cubic double perovskite BiNaRb2F6 was studied in r2SCAN+rVV10, where its enthalpy of formation equals -2.87 eV atom⁻¹.

Within DFT (r2SCAN), Y2BiSb in R-3m is found to have an enthalpy of formation of -1.26 eV atom⁻¹.

LiHfSn in P63/mmc was studied in DFT (r2SCAN), where its enthalpy of formation equals -0.39 eV atom⁻¹.

Within DFT (r2SCAN), Li2Fe3Ni9AlP6 in P-6 is found to have an enthalpy of formation of -0.56 eV atom⁻¹.

KNaNb2O6 in Pm was studied in DFT (r2SCAN), where its enthalpy of formation equals -2.75 eV atom⁻¹.

Within r2SCAN+U, FrFeF$_4$ in No. 51 is found to have an enthalpy of formation of -2.81 eV atom⁻¹.

TmCoIrB$_2$ in No. 43 was studied in DFT (PBE), where its enthalpy of formation equals -0.63 eV atom⁻¹.

Within DFT (PBE), NaScSe$_2$ in No. 227 is found to have an enthalpy of formation of -1.57 eV atom⁻¹.

Within DFT (r2SCAN), SrVN2 in P4/nmm (no spin) is found to have an enthalpy of formation of -1.20 eV atom⁻¹.

Bi$_2$O$_3$ in No. 159 was studied in HSE06+D3, where its enthalpy of formation equals -1.15 eV atom⁻¹. In the lab, Bi2O3 (P21/c) shows a formation enthalpy of -577 kJ/mol (298 K).

BaMgF$_4$ in No. 36 was studied in DFT (PBE), where its enthalpy of formation equals -3.70 eV atom⁻¹.

Within r2SCAN+rVV10, SrAgSb in P63/mmc is found to have an enthalpy of formation of -0.87 eV atom⁻¹.